Computed values

Compound & Case & Functional & Density of states within about 0.2 eV of the Fermi level [states/eV per atom] \\
\hline
Nb4W3Mo4 & (110) film, about 9 Å thick (on the ordered crystal's own axes), with Cr for the outermost W & DFT-LDA & 0.855 \\